Simulation summary

At the PBEsol ΔSCF on r2SCAN+rVV10 geometries level, an I atom (in I3Si; bonded to Si; one of 2 alike) of reacted SiI4 (split into I3Si (on Hf and O) and I (on Hf)) on hydroxylated monoclinic HfO₂(1̄11) surface (2.3 terminal OH/nm², 2.3 bridging OH/nm²) (surface coverage 0.76 nm⁻²) (remark: its lab check passed, but had no case like this; other products may be lower) shows an I 3d5/2 core ionization energy (relative to the vacuum level of the surface with no adsorbate, calibrated using one experimental peak) of 625.53 eV.
At the PBEsol ΔSCF on r2SCAN+rVV10 geometries level, an I atom (bonded to Hf; accepting an H bond from N; one of 3 alike) of intact adsorbed HfI4 on a-Si₂N₂O with 1.7 NH₂/nm², 3.4 OH/nm² and 3.4 NH/nm² (surface coverage 0.85 nm⁻²) (remark: its lab check passed, but had no case like this; one small patch, and a learned potential made the glass; the surface is metastable, as it has a lower form; a bond of the surface opens) shows an I 3d5/2 core ionization energy (relative to the vacuum level of the surface with no adsorbate, calibrated using one experimental peak) of 623.82 eV.
At the RPBE ΔSCF on r2SCAN+rVV10 geometries level, an I atom (bonded to 3 Cu of the surface; one of 3 alike) of reacted GaI3 (split into GaI (on Cu) and 2 × I (on Cu)) on clean Cu(111) (surface coverage 1.14 nm⁻²) (remark: its lab check passed, but had no case like this; other products may be lower) shows an I 3d5/2 core-level binding energy relative to EF (calibrated against one experimental peak) of 619.45 eV.